DFT results

compound & symmetry & system & method & remark & isotropic part of the ¹¹⁵In hyperfine interaction [MHz] & ¹¹⁵In dipolar hyperfine coupling T (A∥ = A_iso + 2T) [MHz] \\
\hline
indium monophosphide (InP) & - & phosphorus-site silicon, charge 0, spin 1/2, about Cs symmetry, nucleus: In with 3 P at 2.54 to 2.56 Å and 1 Si at 2.65 Å, 2.65 Å from the atom with the most spin & DD-PBE0 on HSE06 geometries & sensitive to the k-mesh; rough, as it's sensitive to the k-mesh; the isotropic part lacks core polarization & -5.87 & 45.7 \\
bixbyite diindium trioxide & Ia-3 & pair made of indium-site molybdenum and an interstitial fluorine atom, charge +1, spin 1/2, on the In site with 6 O at a mean 2.19 Å, about C1 symmetry, nucleus: In with 6 O at 2.11 to 2.27 Å, 3.39 Å from the atom with the most spin & r2SCAN on HSE06 geometries & the isotropic part lacks core polarization & 137 & 3.43 \\